formula, symmetry, method, remark, enthalpy of mixing ΔH_mix from the Pm end members MgZnO2 and CdZnO2 [meV per atom]
Cd2 Mg1 O6 Zn3, No. 6, PBE+D3(BJ), doubtful: it includes the strain energy of another functional's geometry, 51.52